formula	case	functional	remark	molecular adsorption energy (negative if bound) [eV]
bare Ru(0001)	tricarbonyl(trimethylenemethane)ruthenium adsorbed on a full inhibitor layer of 1,2,4-triazole (bound by triazole → C2H3N3*; 3.8 per nm²), 1.57 nm² cell	optB88-vdW//r2SCAN+rVV10	not checked against measurements; the adsorbed precursor has a lower state, perhaps behind a barrier	-0.78
clean W(110) surface	bis(tert-butylimido)bis(dimethylamido)molybdenum adsorbed, A = 1.48 nm² per cell	optB88-vdW//r2SCAN+rVV10	not checked against measurements	-4.79
a-HfO2 (6.7 OH/nm²)	tetrakis(dimethylamido)hafnium adsorbed on a full inhibitor layer of butylphosphonic acid (bound by BuPO3H2 + OH* → PC4H10O3* + H2O; 3.3 per nm²), A = 1.19 nm² per cell	r2SCAN+rVV10	not checked against measurements; one patch of a glass that a learned potential made	-0.78
a-SiO2 (4.1 OH/nm²)	WCl5 adsorbed, A = 1.45 nm² per cell	HSE06-D3(BJ)//r2SCAN+rVV10	not checked against measurements; one patch of a glass that a learned potential made; the slab has a lower form	-1.20